* molybdenum diphosphide [C2/m], +3% isotropic strain within the (001) plane: LDA DOS near E$_{F}$ (about ±0.2 eV) 0.332 states/eV per atom